DFT results

BaAl2SnO6 (R32), at 1.5 GPa
functional: DFT (PBEsol)
remark: doubtful: the gap is so narrow that the bands may be inverted
directional harmonic mean hole mass ⟨1/mh*⟩⁻¹: 0.987 m0

tetragonal RbNaO (No. 129)
functional: DFT (PBEsol)
directional harmonic mean hole mass ⟨1/mh*⟩⁻¹: 2.837 m0

orthorhombic Cd2ZnF6 (No. 71), at 6 GPa
functional: DFT (LDA)
remark: doubtful
directional harmonic mean hole mass ⟨1/mh*⟩⁻¹: 3.450 m0

InGaS2 (R3m), -2% biaxial strain in the (0001) plane
functional: PBE+D3(BJ)
directional harmonic mean hole mass ⟨1/mh*⟩⁻¹: 0.360 m0
strain energy: 7.069 meV atom⁻¹
mean in-plane stress σ∥ (positive = tensile): -2.375 GPa

monoclinic In3GaAl2N6 (No. 8)
functional: DFT (r2SCAN)
directional harmonic mean hole mass ⟨1/mh*⟩⁻¹: 0.424 m0

rhombohedral Cs4HfSnCl12 (No. 166)
functional: DFT (LDA)
remark: doubtful
directional harmonic mean hole mass ⟨1/mh*⟩⁻¹: 1.335 m0

monoclinic ordered Ga0.375Al0.625N (No. 8)
functional: DFT (PBE)
directional harmonic mean hole mass ⟨1/mh*⟩⁻¹: 0.659 m0

monoclinic GeSi5 (No. 10)
functional: GFN1-xTB (tight binding)
directional harmonic mean hole mass ⟨1/mh*⟩⁻¹: 0.277 m0

rhombohedral Ba3W2O9 (No. 167), +2.25% shear strain between [1-100] and [0001]
functional: DFT (PBEsol)
directional harmonic mean hole mass ⟨1/mh*⟩⁻¹: 3.323 m0

monoclinic Cd4S2SeTe (No. 8)
functional: DFT (PBE)
directional harmonic mean hole mass ⟨1/mh*⟩⁻¹: 0.266 m0

tetragonal Sr4As2O (No. 139)
functional: WC
directional harmonic mean hole mass ⟨1/mh*⟩⁻¹: 0.348 m0

tetragonal Sr2HfSnO6 (No. 87)
functional: RPBE
remark: doubtful
directional harmonic mean hole mass ⟨1/mh*⟩⁻¹: 2.295 m0

monoclinic Cu2ScAlO4 (No. 10)
functional: DFT (LDA)
remark: doubtful
directional harmonic mean hole mass ⟨1/mh*⟩⁻¹: 1.187 m0

monoclinic MgSnZn2O4 (No. 8)
functional: DFT (PBEsol)
directional harmonic mean hole mass ⟨1/mh*⟩⁻¹: 1.160 m0

rhombohedral MgO (No. 166)
functional: DFT (PBEsol)
directional harmonic mean hole mass ⟨1/mh*⟩⁻¹: 1.488 m0

monoclinic Si2GeO6 (No. 5)
functional: DFT (PBEsol)
remark: doubtful
directional harmonic mean hole mass ⟨1/mh*⟩⁻¹: 3.359 m0